Computed values

Calculations on the (11-20) surface of CuLiCl2 (P3m1) (3.9 Å film) with DFT-PBE yield an average nearest-neighbour interatomic distance of 2.257 Å, a z_max − z_min of the slab's atomic positions of 2.186 Å and a minimum interatomic distance of 2.242 Å.
With DFT-r2SCAN, we obtain for the (11-20) surface of Ca2N (dicalcium nitride) (R-3m) (8.9 Å film) an average nearest-neighbour interatomic distance of 2.287 Å, a z_max − z_min of the slab's atomic positions of 7.116 Å and a minimum interatomic distance of 2.202 Å.